Formula & Space group & Theory & Shear modulus [GPa] & Young's modulus [GPa] & experiment \\
\hline
Ti7SiN8 & Fm-3m & r2SCAN & 177 & 441 & - \\
Ni2Hf2Ti3O12 & Pc & r2SCAN+U & 89 & 231 & - \\
spinel MgSc2Se4 & Fd-3m & r2SCAN+rVV10 & 23 & 61 & - \\
Be4SiP4 & P63mc & r2SCAN & 68 & 159 & - \\
FrNdPo2 & P63/mmc & r2SCAN+rVV10 & 14.8 & 37.3 & - \\
Cs8Cu6ReF18 & Fm-3m & r2SCAN+U & 1 & 3 & - \\
Mo2N & Fd-3m & r2SCAN & 85 & 236 & Mo2N (fcc, Fm-3m): Young's modulus = 401 GPa (film, nanoindentation) \\
Mn3GeC & Pm-3m & r2SCAN & 62 & 153 & - \\
Na2MgMoO4 & Pmn21 & r2SCAN+U & 41 & 105 & - \\
Co2Si & Pnma & r2SCAN & 117 & 302 & Young's modulus = 150 GPa \\
Ti2W2PtC3 & P63/mmc & PBEsol & 127.2 & 334 & - \\
NbMn4Rh3 & P-6m2 & r2SCAN & 48 & 130 & - \\
MgNi2O4 & I41/amd & r2SCAN+U & 64.4 & 171 & - \\
VO2F & Cc & r2SCAN & 29 & 68 & - \\
CoPt3 & Pm-3m & r2SCAN & 97 & 257 & - \\
CaCdTe2 & P-421m & r2SCAN & 17 & 44 & - \\
Bi2Mg10Te7 & P21 & r2SCAN+rVV10 & 11 & 31 & - \\
KBa4B3N6 & Im-3m & r2SCAN & 31 & 80 & - \\
L12 NbRh3 & - & r2SCAN & 159 & 400 & - \\
Ca2Mg3CdNiS7 & R3m & r2SCAN & 48 & 118 & - \\
β-CoAl & - & r2SCAN & 137 & 327 & Young's modulus = 300 GPa (B2, 250 K) \\
Cs3SI & Pnma & r2SCAN & 4 & 11 & - \\
NaSrBiSe3 & C2/m & r2SCAN & 24 & 61 & - \\
Li2HgSiTe4 & I-42m & r2SCAN+rVV10 & 12 & 32 & - \\